First-principles data

We ran PBEsol on r²SCAN+rVV10 geometries on a polar o-phase (Pca21) Hf0.5Zr0.5O2 (100) film with 6 layers of metal ions and vacuum on both sides (polar axis c, Hf and Zr in alternate planes, 1×2 cell, bare, doped with 1 Ce for Hf per 51 Å² cell, dopants in the middle layers) (remark: not checked against measurements) and found that its E_sol(Ce) per Ce, fluorite CeO2 absorbed, monoclinic HfO2 expelled is 0.563 eV per Ce.